First-principles data

| Formula | Symmetry | Method | Result |
|---|---|---|---|
| Cu3CaO4 | Cmmm | r²SCAN shifted to the HSE06 gap | zero-frequency electronic refractive index 2.32; electronic contribution to the dielectric constant 5.40; refractive index at 589 nm 2.50; long-wavelength birefringence 0.746; Δn(589 nm) 0.970; V-number 9.1 |
| AcHoO3 | Pnma | r²SCAN shifted to the HSE06 gap | zero-frequency electronic refractive index 1.99; electronic contribution to the dielectric constant 3.95; refractive index at 589 nm 2.02; long-wavelength birefringence 0.030; Δn(589 nm) 0.033; V-number 44 |
| TlMo2O2Cl7 | P-1 | r²SCAN+U+rVV10 shifted to the HSE06 gap | zero-frequency electronic refractive index 2.09; electronic contribution to the dielectric constant 4.38; refractive index at 589 nm 2.19; long-wavelength birefringence 0.025; Δn(589 nm) 0.034; direct absorption edge (α = 1 μm⁻¹) 2.90 eV |
| NaKGeF6 | Pnma | r²SCAN shifted to the HSE06 gap | zero-frequency electronic refractive index 1.37; electronic contribution to the dielectric constant 1.89; refractive index at 589 nm 1.38; long-wavelength birefringence 0.005; Δn(589 nm) 0.005; V-number 110 |
| CoBr2·2H2O | C2/m | r²SCAN+U+rVV10 shifted to the HSE06 gap | zero-frequency electronic refractive index 1.77; electronic contribution to the dielectric constant 3.13; refractive index at 589 nm 1.80; long-wavelength birefringence 0.101; Δn(589 nm) 0.109; V-number 34 |
| RhBaNaH6 | F-43m | r²SCAN shifted to the HSE06 gap | zero-frequency electronic refractive index 1.92; electronic contribution to the dielectric constant 3.68; refractive index at 589 nm 1.97; V-number 24; direct absorption edge (α = 1 μm⁻¹) 4.57 eV; theoretical absorption onset relative to the band gap 0.20 eV |
| K2VBr6 | C2/m | r²SCAN+U+rVV10 shifted to the HSE06 gap | zero-frequency electronic refractive index 2.20; electronic contribution to the dielectric constant 4.82; refractive index at 589 nm 2.34; long-wavelength birefringence 0.236; Δn(589 nm) 0.728; direct absorption edge (α = 1 μm⁻¹) 1.67 eV |
| Zr2SrBaO6 | P4/mmm | r²SCAN shifted to the HSE06 gap | zero-frequency electronic refractive index 2.00; electronic contribution to the dielectric constant 4.01; refractive index at 589 nm 2.04; long-wavelength birefringence 0.000; Δn(589 nm) 0.000; V-number 37 |